Relaxed structures from a DFT study of Zr on Si's site at the perfect 60° dislocation in Si (Fd-3m)

They can include metastable forms and reference structures, such as a clean host or a free molecule. Learned potentials proposed many of the starting structures, and made any amorphous part.

The defect in the dipole's cell (Si575Zr), relaxed in r2SCAN:
576
Lattice="18.2425 -18.9558 -1.0481 21.6862 18.9558 0.6063 0 0 15.3992" pbc="T T T"
Si 25.98 0.419 -0.251
Si 23.832 -0.409 -0.21
Si 22.118 -3.56 -0.056
Si 17.623 -2.762 -0.066
Si 24.336 -2.747 -0.063
Si 19.827 -16.2 0.014
Si 22.111 -15.403 0.025
Si 20.046 -6.723 0.048
Si 22.257 -5.926 0.044
Si 15.474 -3.598 0.005
Si 29.102 -3.311 0.042
Si 15.484 -15.43 0.071
Si 15.636 -13.08 0.138
Si 22.274 -13.035 0.073
Si 24.547 -12.273 0.113
Si 17.842 -12.25 0.091
Si 17.888 -9.891 0.107
Si 24.593 -9.878 0.108
Si 20.098 -9.086 0.082
Si 13.498 -6.833 0.145
Si 26.845 -6.651 0.115
Si 15.639 -5.95 0.086
Si 11.296 -3.181 0.14
Si 13.539 -9.15 0.176
Si 26.849 -9.078 0.169
Si 29.101 -5.762 0.193
Si 11.339 -9.878 0.344
Si 10.891 -0.933 0.33
Si 31.549 -2.638 0.358
Si 9.126 -6.143 0.482
Si 38.81 -0.422 0.524
Si 32.239 -0.325 0.45
Si 34.512 0.402 0.525
Si 6.911 -6.784 0.605
Si 9.142 -3.858 0.587
Si 34.951 2.737 0.734
Si 4.992 -2.747 0.759
Si 30.793 3.85 0.899
Si 33.024 6.773 0.883
Si 5.436 -0.412 0.972
Si 7.71 0.307 1.04
Si 1.157 0.413 0.981
Si 30.809 6.134 1.004
Si 29.049 0.908 1.125
Si 8.401 2.615 1.135
Si 28.595 9.866 1.142
Si 28.64 3.156 1.325
Si 10.841 3.283 1.344
Si 10.841 5.735 1.302
Si 26.438 6.815 1.332
Si 13.098 9.028 1.344
Si 26.397 9.134 1.307
Si 17.675 5.912 1.434
Si 24.297 5.93 1.386
Si 13.099 6.612 1.375
Si 19.886 6.709 1.43
Si 19.836 9.073 1.406
Si 15.347 9.854 1.388
Si 22.045 9.882 1.377
Si 22.096 12.24 1.401
Si 15.398 12.251 1.391
Si 17.674 13.019 1.428
Si 24.303 13.068 1.353
Si 24.46 15.419 1.424
Si 15.62 2.723 1.493
Si 22.312 2.744 1.529
Si 17.826 3.546 1.509
Si 24.464 3.574 1.452
Si 17.878 15.385 1.502
Si 20.149 16.189 1.497
Si 13.972 -0.459 1.67
Si 20.543 -0.415 1.712
Si 27.186 -0.304 1.714
Si 16.109 0.386 1.656
Si 22.722 0.401 1.709
Si 20.947 -2.763 1.848
Si 18.759 -15.398 1.95
Si 18.759 -3.569 1.87
Si 25.552 -3.498 1.909
Si 14.369 -2.809 1.921
Si 27.8 -2.617 1.942
Si 16.523 -16.236 1.974
Si 18.929 -13.038 2.004
Si 21.168 -12.238 1.998
Si 21.219 -9.871 2.006
Si 16.793 -9.098 2.037
Si 23.457 -9.081 2.021
Si 16.735 -6.745 2.011
Si 23.421 -6.701 1.98
Si 18.919 -5.929 1.964
Si 25.656 -5.883 2.014
Si 12.359 -3.909 2.044
Si 14.574 -12.262 2.07
Si 14.61 -9.925 2.097
Si 27.974 -9.923 2.114
Si 30.228 -6.619 2.149
Si 12.433 -6.191 2.122
Si 10.234 -9.162 2.307
Si 32.518 -5.878 2.258
Si 32.641 -3.49 2.3
Si 31.167 0.709 2.265
Si 10.228 -6.863 2.368
Si 34.994 -2.759 2.363
Si 35.506 -0.428 2.446
Si 8.126 -2.952 2.548
Si 37.776 0.383 2.463
Si 5.864 -5.963 2.554
Si 5.94 -3.638 2.651
Si 33.954 3.615 2.675
Si 10.846 -0.9 2.774
Si 31.75 2.935 2.762
Si 34.054 5.945 2.778
Si 2.197 -0.398 2.906
Si 4.483 0.405 2.942
Si 8.569 -0.671 2.96
Si 4.956 2.742 2.998
Si 29.715 6.83 2.978
Si 29.696 9.132 3.038
Si 7.301 3.464 3.062
Si 7.42 5.855 3.095
Si 27.55 6.045 3.237
Si 9.709 6.597 3.2
Si 11.963 9.899 3.232
Si 25.308 9.935 3.226
Si 12.149 2.621 3.323
Si 14.289 5.866 3.318
Si 16.521 6.689 3.35
Si 23.187 6.733 3.305
Si 16.484 9.069 3.321
Si 23.135 9.086 3.291
Si 18.722 9.858 3.334
Si 18.777 12.226 3.35
Si 25.345 12.26 3.262
Si 21.017 13.029 3.34
Si 25.559 2.795 3.398
Si 14.397 3.486 3.388
Si 21.171 3.557 3.432
Si 27.647 3.719 3.358
Si 21.005 5.916 3.358
Si 21.207 15.388 3.409
Si 23.446 16.22 3.383
Si 12.689 0.303 3.501
Si 18.988 2.748 3.452
Si 17.217 -0.426 3.619
Si 19.378 0.401 3.604
Si 26.095 0.482 3.647
Si 23.925 -0.391 3.661
Si 15.481 -3.604 3.843
Si 22.109 -3.555 3.798
Si 17.625 -2.769 3.779
Si 24.328 -2.739 3.806
Si 19.824 -16.197 3.863
Si 15.466 -15.431 3.905
Si 22.106 -15.395 3.873
Si 22.272 -13.029 3.921
Si 17.839 -12.252 3.937
Si 20.099 -9.086 3.928
Si 20.048 -6.721 3.893
Si 15.636 -5.958 3.939
Si 22.262 -5.922 3.89
Si 11.22 -3 3.855
Si 15.629 -13.077 3.975
Si 24.545 -12.267 3.96
Si 17.887 -9.891 3.955
Si 24.591 -9.874 3.956
Si 26.847 -9.075 4.017
Si 13.509 -6.874 4.049
Si 26.837 -6.649 3.968
Si 29.087 -5.758 4.046
Si 29.075 -3.307 3.976
Si 13.541 -9.184 4.054
Si 11.335 -9.904 4.199
Si 31.501 -2.637 4.209
Si 32.058 -0.301 4.211
Si 9.136 -6.097 4.32
Si 34.404 0.41 4.332
Si 6.922 -6.755 4.447
Si 9.136 -3.799 4.412
Si 38.809 -0.429 4.374
Si 5.023 -2.748 4.626
Si 34.923 2.736 4.565
Si 33.013 6.743 4.739
Si 1.137 0.418 4.823
Si 30.802 3.784 4.771
Si 5.542 -0.424 4.862
Si 30.8 6.083 4.864
Si 7.884 0.288 4.977
Si 8.436 2.624 4.995
Si 28.599 9.893 4.985
Si 26.425 6.857 5.126
Si 26.394 9.168 5.127
Si 10.858 3.296 5.201
Si 10.848 5.747 5.153
Si 24.289 5.959 5.224
Si 13.097 6.635 5.218
Si 13.086 9.063 5.178
Si 15.342 9.862 5.236
Si 22.049 9.876 5.229
Si 15.389 12.256 5.24
Si 24.31 13.062 5.215
Si 15.613 2.719 5.342
Si 28.715 2.986 5.317
Si 24.432 3.61 5.292
Si 17.673 5.908 5.287
Si 19.886 6.705 5.283
Si 19.837 9.07 5.258
Si 22.099 12.237 5.254
Si 17.664 13.018 5.276
Si 17.832 15.385 5.331
Si 24.484 15.416 5.289
Si 20.119 16.186 5.335
Si 22.293 2.757 5.368
Si 17.825 3.539 5.36
Si 13.842 -0.505 5.494
Si 20.535 -0.412 5.537
Si 16.009 0.372 5.492
Si 22.695 0.412 5.52
Si 18.741 -3.575 5.715
Si 20.915 -2.761 5.686
Si 27.238 -0.302 5.659
Si 16.506 -16.232 5.816
Si 18.75 -15.402 5.797
Si 21.164 -12.242 5.849
Si 23.41 -6.706 5.832
Si 18.923 -5.933 5.812
Si 12.291 -3.74 5.808
Si 25.521 -3.509 5.781
Si 14.377 -2.813 5.759
Si 18.923 -13.042 5.854
Si 14.591 -12.276 5.925
Si 21.213 -9.874 5.856
Si 16.797 -9.097 5.886
Si 23.452 -9.087 5.872
Si 16.741 -6.744 5.86
Si 12.386 -6.064 5.938
Si 25.645 -5.891 5.871
Si 27.766 -2.627 5.862
Si 14.626 -9.951 5.956
Si 27.972 -9.917 5.964
Si 30.222 -6.604 6.008
Si 10.239 -9.144 6.147
Si 32.512 -5.867 6.109
Si 10.22 -6.842 6.207
Si 32.625 -3.476 6.155
Si 34.98 -2.752 6.21
Si 31.368 0.654 6.228
Si 35.459 -0.415 6.257
Si 37.751 0.386 6.293
Si 5.883 -5.958 6.41
Si 8.189 -2.952 6.422
Si 29.089 0.886 6.4
Si 5.987 -3.629 6.516
Si 33.998 3.623 6.538
Si 31.811 2.938 6.638
Si 34.071 5.95 6.633
Si 2.177 -0.394 6.731
Si 4.444 0.417 6.748
Si 4.955 2.748 6.837
Si 29.707 6.853 6.814
Si 8.772 -0.728 6.917
Si 7.301 3.479 6.901
Si 7.419 5.865 6.939
Si 29.7 9.152 6.877
Si 9.708 6.604 7.048
Si 27.571 3.896 7.125
Si 27.503 6.178 7.055
Si 23.142 9.086 7.146
Si 11.959 9.91 7.085
Si 25.327 9.91 7.087
Si 25.364 12.246 7.118
Si 12.153 2.59 7.18
Si 25.531 2.846 7.218
Si 14.394 3.479 7.236
Si 14.284 5.864 7.161
Si 21.013 5.916 7.211
Si 16.516 6.688 7.199
Si 23.197 6.734 7.164
Si 16.478 9.07 7.169
Si 18.717 9.857 7.181
Si 18.767 12.225 7.197
Si 21.009 13.026 7.187
Si 21.189 15.386 7.243
Si 23.425 16.224 7.217
Si 18.993 2.748 7.305
Si 21.176 3.556 7.289
Si 17.217 -0.422 7.438
Si 12.753 0.276 7.423
Si 19.39 0.4 7.441
Si 25.902 0.516 7.427
Si 23.79 -0.392 7.486
Si 22.049 -3.565 7.631
Si 17.621 -2.763 7.629
Si 24.235 -2.74 7.628
Si 19.826 -16.2 7.709
Si 22.111 -15.403 7.722
Si 20.038 -6.727 7.745
Si 22.246 -5.929 7.74
Si 15.473 -3.599 7.702
Si 15.482 -15.431 7.769
Si 15.634 -13.081 7.836
Si 22.273 -13.035 7.771
Si 17.839 -12.252 7.789
Si 24.546 -12.273 7.812
Si 17.884 -9.893 7.805
Si 24.589 -9.878 7.808
Si 20.094 -9.09 7.779
Si 13.498 -6.833 7.844
Si 26.828 -6.652 7.824
Si 15.639 -5.951 7.784
Si 11.3 -3.18 7.841
Si 13.539 -9.15 7.874
Si 26.845 -9.079 7.87
Si 29.08 -5.76 7.922
Si 29.061 -3.296 7.894
Si 11.34 -9.879 8.043
Si 10.894 -0.933 8.03
Si 31.536 -2.621 8.103
Si 9.128 -6.142 8.183
Si 38.807 -0.423 8.211
Si 32.226 -0.31 8.161
Si 34.507 0.403 8.228
Si 6.913 -6.783 8.305
Si 9.146 -3.857 8.288
Si 34.947 2.738 8.433
Si 4.994 -2.747 8.457
Si 30.792 3.851 8.593
Si 33.024 6.772 8.58
Si 5.438 -0.412 8.669
Si 7.712 0.308 8.738
Si 1.155 0.413 8.673
Si 30.808 6.135 8.7
Si 29.036 0.916 8.846
Si 8.402 2.616 8.833
Si 28.596 9.868 8.841
Si 28.638 3.166 9.029
Si 10.843 3.284 9.041
Si 10.841 5.737 8.996
Si 26.437 6.819 9.034
Si 13.088 9.05 9.02
Si 26.398 9.137 9.008
Si 17.676 5.911 9.133
Si 24.291 5.946 9.091
Si 13.095 6.624 9.062
Si 19.887 6.709 9.13
Si 19.836 9.072 9.104
Si 15.34 9.865 9.086
Si 22.047 9.878 9.077
Si 22.097 12.237 9.099
Si 15.381 12.265 9.093
Si 17.662 13.022 9.125
Si 24.303 13.067 9.051
Si 24.462 15.418 9.12
Si 15.622 2.722 9.192
Si 22.302 2.754 9.231
Si 17.829 3.546 9.21
Si 24.448 3.596 9.163
Si 17.845 15.391 9.17
Si 20.13 16.19 9.18
Si 13.975 -0.459 9.371
Si 20.529 -0.411 9.413
Si 27.074 -0.165 9.366
Si 16.113 0.385 9.357
Si 22.703 0.412 9.416
Si 18.763 -15.399 9.646
Si 18.744 -3.569 9.573
Si 25.405 -3.509 9.576
Si 14.374 -2.809 9.623
Si 20.924 -2.76 9.554
Si 27.5 -2.442 9.613
Si 16.529 -16.233 9.67
Si 18.928 -13.039 9.702
Si 21.165 -12.242 9.696
Si 21.211 -9.875 9.704
Si 16.793 -9.098 9.736
Si 23.447 -9.089 9.722
Si 16.734 -6.745 9.71
Si 23.403 -6.708 9.681
Si 18.917 -5.929 9.664
Si 25.634 -5.892 9.717
Si 12.363 -3.909 9.745
Si 14.575 -12.261 9.769
Si 14.609 -9.925 9.796
Si 27.967 -9.934 9.813
Si 12.434 -6.191 9.822
Si 30.218 -6.649 9.874
Si 10.236 -9.162 10.007
Si 32.512 -5.871 9.978
Si 32.675 -3.474 10.037
Si 31.168 0.717 9.985
Si 10.229 -6.863 10.068
Si 35.024 -2.753 10.06
Si 35.525 -0.418 10.142
Si 8.126 -2.952 10.247
Si 37.791 0.384 10.156
Si 5.865 -5.963 10.253
Si 5.94 -3.637 10.35
Si 33.955 3.618 10.376
Si 10.847 -0.9 10.475
Si 31.746 2.947 10.462
Si 34.054 5.948 10.476
Si 2.194 -0.399 10.6
Si 4.481 0.403 10.638
Si 8.57 -0.671 10.659
Si 4.954 2.74 10.695
Si 29.715 6.831 10.677
Si 29.697 9.133 10.738
Si 7.3 3.46 10.759
Si 7.417 5.849 10.793
Si 27.55 6.049 10.939
Si 9.708 6.588 10.898
Si 11.964 9.874 10.929
Si 25.308 9.936 10.927
Si 12.149 2.621 11.021
Si 14.288 5.87 11.008
Si 16.521 6.689 11.046
Si 23.188 6.732 11.017
Si 16.483 9.07 11.015
Si 23.135 9.085 10.996
Si 18.722 9.858 11.03
Si 18.776 12.227 11.043
Si 25.345 12.262 10.962
Si 21.016 13.029 11.035
Zr 29.411 -3.475 11.088
Si 25.548 2.814 11.107
Si 14.397 3.488 11.082
Si 21.171 3.56 11.14
Si 27.644 3.724 11.063
Si 21.005 5.918 11.061
Si 21.199 15.389 11.094
Si 23.44 16.219 11.074
Si 12.691 0.303 11.2
Si 18.99 2.748 11.156
Si 17.218 -0.425 11.324
Si 19.38 0.401 11.313
Si 23.913 -0.384 11.361
Si 26.072 0.511 11.374
Si 15.484 -3.603 11.549
Si 22.087 -3.553 11.504
Si 17.629 -2.768 11.49
Si 24.294 -2.736 11.521
Si 19.821 -16.201 11.562
Si 15.49 -15.412 11.605
Si 22.101 -15.404 11.572
Si 22.261 -13.042 11.621
Si 17.847 -12.245 11.637
Si 20.1 -9.084 11.629
Si 20.046 -6.72 11.594
Si 15.638 -5.957 11.641
Si 22.257 -5.92 11.594
Si 11.221 -3 11.555
Si 15.639 -13.063 11.675
Si 24.531 -12.291 11.659
Si 17.889 -9.887 11.655
Si 24.566 -9.908 11.656
Si 26.813 -9.13 11.717
Si 13.511 -6.873 11.749
Si 26.778 -6.729 11.672
Si 13.542 -9.183 11.755
Si 29.033 -5.977 11.836
Si 11.336 -9.904 11.899
Si 32.178 -0.21 11.927
Si 9.136 -6.097 12.02
Si 31.733 -2.505 12.026
Si 34.481 0.464 12.039
Si 6.922 -6.756 12.147
Si 9.136 -3.798 12.112
Si 38.814 -0.429 12.072
Si 5.018 -2.749 12.323
Si 34.955 2.774 12.269
Si 33.014 6.744 12.44
Si 1.139 0.416 12.521
Si 30.799 3.787 12.474
Si 5.538 -0.424 12.56
Si 30.799 6.085 12.564
Si 7.881 0.287 12.676
Si 8.433 2.622 12.694
Si 28.599 9.892 12.686
Si 26.425 6.858 12.829
Si 26.394 9.169 12.828
Si 10.856 3.292 12.9
Si 10.847 5.741 12.853
Si 24.294 5.949 12.937
Si 13.099 6.624 12.914
Si 13.094 9.046 12.879
Si 15.346 9.854 12.934
Si 22.048 9.879 12.93
Si 15.4 12.247 12.942
Si 24.309 13.063 12.913
Si 15.611 2.721 13.041
Si 28.716 2.974 13.014
Si 24.443 3.596 13.021
Si 17.673 5.907 12.985
Si 19.885 6.706 12.984
Si 19.836 9.071 12.956
Si 22.098 12.239 12.952
Si 17.673 13.014 12.973
Si 17.854 15.38 13.031
Si 24.477 15.418 12.985
Si 20.132 16.186 13.029
Si 22.299 2.754 13.076
Si 17.825 3.539 13.062
Si 13.843 -0.505 13.195
Si 20.546 -0.413 13.247
Si 16.009 0.374 13.193
Si 22.709 0.41 13.234
Si 27.88 -2.709 13.309
Si 27.275 -0.374 13.316
Si 18.754 -3.572 13.429
Si 25.585 -3.5 13.439
Si 20.933 -2.761 13.411
Si 16.514 -16.228 13.518
Si 18.756 -15.401 13.499
Si 21.164 -12.243 13.55
Si 23.411 -6.707 13.533
Si 18.927 -5.93 13.516
Si 12.29 -3.74 13.508
Si 14.376 -2.813 13.461
Si 18.925 -13.041 13.555
Si 14.596 -12.272 13.626
Si 21.213 -9.874 13.557
Si 16.8 -9.094 13.588
Si 23.451 -9.089 13.573
Si 16.744 -6.741 13.561
Si 12.385 -6.065 13.638
Si 25.643 -5.889 13.571
Si 14.629 -9.947 13.657
Si 27.972 -9.931 13.667
Si 30.259 -6.692 13.745
Si 10.238 -9.145 13.847
Si 32.534 -5.877 13.807
Si 10.22 -6.843 13.907
Si 32.752 -3.486 13.898
Si 35.059 -2.758 13.935
Si 31.388 0.675 13.936
Si 35.49 -0.41 13.966
Si 37.771 0.389 13.998
Si 5.881 -5.958 14.109
Si 8.185 -2.951 14.121
Si 29.097 0.863 14.072
Si 5.983 -3.629 14.215
Si 34.005 3.633 14.242
Si 31.816 2.953 14.343
Si 34.075 5.957 14.335
Si 2.174 -0.394 14.433
Si 4.442 0.415 14.449
Si 4.952 2.745 14.538
Si 29.706 6.849 14.516
Si 8.769 -0.728 14.617
Si 7.299 3.474 14.602
Si 7.415 5.859 14.64
Si 29.699 9.149 14.578
Si 9.707 6.594 14.75
Si 27.574 3.886 14.822
Si 27.502 6.17 14.754
Si 23.141 9.087 14.847
Si 11.98 9.854 14.805
Si 25.326 9.911 14.787
Si 25.362 12.248 14.818
Si 12.15 2.59 14.88
Si 25.566 2.778 14.93
Si 14.391 3.479 14.936
Si 14.283 5.863 14.863
Si 21.014 5.915 14.912
Si 16.516 6.684 14.898
Si 23.197 6.734 14.867
Si 16.481 9.064 14.868
Si 18.718 9.856 14.881
Si 18.774 12.224 14.897
Si 21.012 13.028 14.886
Si 21.191 15.387 14.946
Si 23.425 16.224 14.918
Si 18.994 2.747 15.006
Si 21.179 3.555 14.992
Si 17.219 -0.42 15.14
Si 12.75 0.276 15.122
Si 19.395 0.399 15.144
